We ran PBE on InAg2AuO2 (space group P21/m, monoclinic) and found that its mean distance from Au to its 2 nearest neighbours is 2.033 Å and its mean distance from Ag to its 2 nearest neighbours is 2.118 Å.